Computed values

Within r²SCAN+rVV10, a bilayer of H-WSTe (S-W-Te from the bottom) in AbA CbC stacking (sites lettered from the bottom, anions in capitals) (remark: not checked against measurements; rough, as the gap is nearly or fully closed) is found to have an energy difference ΔE with respect to the AbA BaB stacking order of 25.71 meV per unit cell, an electrostatic potential jump from the vacuum below to the vacuum above of 2688.6 mV and a 2D electron density lost by the bottom layer to the top layer of 6.90 ×10¹² cm⁻².
a bilayer of H-MoSTe (S-Mo-Te from the bottom) on H-MoSTe (Te-Mo-S from the bottom) midway between AbA BaB and AbA CbC stacking (site order: bottom to top, uppercase = anion) was studied in optB86b-vdW (remark: not checked against measurements; sensitive to the choice of valence shells), where its energy difference ΔE with respect to the AbA BaB stacking order equals 11.78 meV per unit cell and its interlayer distance between facing atomic planes equals 3.069 angstrom.
a bilayer of H-MoSeTe (Se-Mo-Te from the bottom) on H-MoSeTe (Te-Mo-Se from the bottom) in AbA CbC stacking (sites lettered from the bottom, anions in capitals) was studied in optB86b-vdW (remark: not checked against measurements; sensitive to the choice of valence shells), where its energy difference ΔE with respect to the AbA BaB stacking order equals 8.50 meV per unit cell and its interlayer distance between facing atomic planes equals 3.106 angstrom.